Simulation summary

crystal  space group  functional  result  experiment
NbIBr3  Immm, #71  r2SCAN+rVV10  calculated density 4.91 g/cm^3; E_hull (compound itself excluded from the hull) 4 meV per atom; cohesive energy 3.45 eV/atom  -
Ga2CS  I-42d, #122  MPB, on r2SCAN with the gap of HSE06  min. pitch of two adjacent waveguides operating at 1550 nm 1466 nm  -
wurtz-stannite Ag2CdGeS4  -  DFT (r2SCAN)  calculated density 4.78 g/cm^3; E_hull (compound itself excluded from the hull) -10 meV per atom; cohesive energy 3.26 eV/atom  density = 4.8334 g/cm³ (orthorhombic, Pmn2_1, X-ray density)
Cu2B2Se3S  C2, #5  DFT (r2SCAN)  lattice thermal conductivity along the a axis at room temperature from the Boltzmann transport equation with r2SCAN 7.51 W/m·K; lattice thermal cond. κ_latt ∥ b (T = 300 K, r2SCAN, Boltzmann eq.) 6.80 W/m·K; c-axis lattice thermal conductivity at room temperature from the Boltzmann transport equation with r2SCAN 6.82 W/m·K; MFP below which phonons contribute 50% of κ_lat at room temperature (r²SCAN, BTE) 123.8 nm; Tr(κL)/3 of the isotopically pure material at room temperature (BTE, r2SCAN functional) 7.19 W/m·K; fractional four-phonon contribution to the inverse lifetime of heat-carrying phonons at room temperature from Boltzmann transport theory at the r2SCAN level 6.3 %  -